DFT results

crystal; symmetry; system; functional; result
Ba2Ca3Mg2; Cmmm; -; r2SCAN meta-GGA; "Vzz at the Ba nucleus 3.10 ×10²¹ V/m²; η of the EFG at Ba 0.65; magnitude of the Ba quadrupole coupling constant 17.7 MHz; highest pure quadrupole resonance frequency of barium 9.45 MHz; Vzz at the Mg nucleus 0.10 ×10²¹ V/m²; η of the EFG at Mg 0.42"
orthorhombic intermetallic VCu3Au4; Pmma; -; r2SCAN meta-GGA; η of the EFG at V 0.35
monoclinic OsK3Br2F6; C2/m; Os-189 Mossbauer data; r2SCAN meta-GGA; "Os Mössbauer quadrupole coupling constant e²qQ -4.51 mm/s; Vzz at the Os nucleus -6.34 ×10²¹ V/m²; η of the EFG at Os 0.95"
Y2IrGa; P21/m; 193Ir Mössbauer spectrum; r2SCAN meta-GGA; "Ir Mössbauer ΔEQ 4.37 mm/s; Vzz at the Ir nucleus 28.3 ×10²¹ V/m²; η of the EFG at Ir 0.11"
monoclinic intermetallic La12Co5Ir; C2/m; -; r²SCAN+rVV10; "Vzz at the Ir nucleus -3.56 ×10²¹ V/m²; η of the EFG at Ir 0.05; magnitude of the Ir quadrupole coupling constant 70.2 MHz; highest pure quadrupole resonance frequency of iridium 35.1 MHz"
triclinic PdAuBr4 (palladium gold bromide); P-1; Au-197 Mossbauer data; r²SCAN+rVV10; "Au Mössbauer ΔEQ 1.87 mm/s; Vzz at the Au nucleus 17.4 ×10²¹ V/m²; η of the EFG at Au 0.29"
tetragonal Co2IrO6 (cobalt iridium oxide); P42/mnm; -; r²SCAN+U; calculated Eg^SOC 0.15 eV
monoclinic Ba4EuPd3O12 (barium europium palladium oxide); C2/m; -; HSE06 hybrid DFT; calculated VBM–CBM gap 0.25 eV
monoclinic Ca3CoIrO6 (calcium cobalt iridium oxide); C2/c; -; r²SCAN+U; "Vzz at the Ir nucleus -29.3 ×10²¹ V/m²; η of the EFG at Ir 0.66"
trigonal GaBaGeH; P3m1; 600 K; r2SCAN meta-GGA; 100 × τ_4ph⁻¹/τ_total⁻¹ for heat-carrying modes 18
MnRh2Zn; P4/mmm; -; r²SCAN + SOC; "magneto-crystalline anisotropy energy density K_MCA 0.10 MJ/m³; anisotropy energy E_ani 0.034 meV per magnetic atom"
orthorhombic Sr4AsS2; Cmcm; -; r²SCAN+rVV10; "energy above the convex hull 71 meV/atom; atomisation energy per atom 4.27 eV atom⁻¹; mass per unit volume 3.78 g/cm^3"